r²SCAN+rVV10 with HSE06 band edges run on tetragonal AlInP2(100) [zincblende (110)]/cubic strontium selenide (100) finished: valence offset (film less substrate) = 0.43 eV, conduction offset (film less substrate) = -0.33 eV
r²SCAN+rVV10 with HSE06 band edges run on C2/m As2Te3(001) on R-3m RbSmO2(0001) (remark: 4f levels left out) finished: valence offset (film less substrate) = 0.29 eV, conduction offset (film less substrate) = -3.93 eV
a dielectric-dependent hybrid+SOC run on interface of lead titanate with Ca0.5Pb0.5Sn0.25Ti0.75O3, pseudomorphic on LSAT(001) (remark: this method failed a lab check: barrier for electrons) finished: electron barrier from the first layer into the second = 0.155 eV
r²SCAN+rVV10 run on orthorhombic magnesium germanium nitride (010)/orthorhombic InGaN2(010) [wurtzite (10-10)] stack finished: work of separation = 1.90 J/m², shortest distance across = 1.88 Å, interface dipole = -0.04 eV
HSE06 run on F-43m InP(100) on I-42d MgSiAs2(001), fit 2 (remark: not checked against measurements) finished: valence offset (film less substrate) = -0.11 eV, conduction offset (film less substrate) = -0.48 eV
r2SCAN run on ScNi2Ga on ZnTe(110) finished: interface energy = -0.06 J/m²
r2SCAN run on gadolinium monosilicide–aluminum phosphide (001) interface finished: interface energy = -0.03 J/m²
r2SCAN run on C in place of Si at the interface of CoSi2(110) on Si(110), 1.59×10¹⁴ per cm² (remark: another sort of site lies lower; the contact is strongly strained; a lone dopant may differ; an idealized interface; this method failed its lab check) finished: energy relative to the main interface site (in place of Si, in the interior of CoSi2) = 2.18 eV, energy relative to the main interface site (in place of Co, in the interior of CoSi2) = 0.95 eV
r²SCAN with HSE06 band edges run on chromium monoboride–In2AsP(001) interface (remark: this method failed its lab check) finished: electron barrier = 0.00 eV, hole barrier = 0.75 eV
HSE06 run on beryllium substitution for gallium at the NiAl(001)/GaAs(001) interface, 1.56×10¹⁴ per cm² (remark: the reference site may not be converged; a lone dopant may differ; an idealized interface; the same calculation in r2SCAN failed its lab check on Si and Ge) finished: segregation energy (from the interior of GaAs) = -0.54 eV
a dielectric-dependent hybrid+SOC run on interface of BaTi0.25Ge0.75O3 with Y0.5Bi0.5Al0.5Sc0.5O3, pseudomorphic on Y0.5Bi0.5Al0.5Sc0.5O3(001) finished: hole barrier from the first layer into the second = -1.138 eV, theoretical first layer's gap = 3.421 eV, theoretical second layer's gap = 4.003 eV
r²SCAN+rVV10 run on Fm-3m La(111) on Fm-3m CeO2(111) (remark: this method failed a lab check: work of separation) finished: work of separation = 2.63 J/m²
r²SCAN+rVV10 with HSE06 band edges run on D8m pentavanadium trisilicide (100) on a tetragonal BaZrN2(001) substrate (remark: this method failed a lab check: a barrier's change between two metals on one substrate) finished: electron barrier = 0.13 eV, hole barrier = 1.86 eV
r²SCAN+rVV10 with HSE06 band edges run on MoTeSe/WSeTe bilayer (remark: this method failed a lab check: barrier for holes) finished: hole barrier from the lower sheet into the upper = 1.015 eV
r²SCAN+rVV10 run on P63/mmc MnBi(10-10) on Fddd Sc2Te3(001) (remark: this method failed a lab check: work of separation) finished: work of separation = 0.89 J/m²
r²SCAN+rVV10 run on hexagonal silicon nitride (10-10)/orthorhombic NdRhO3(001) stack finished: work of separation = 2.32 J/m², shortest distance across = 1.63 Å, interface dipole = 0.83 eV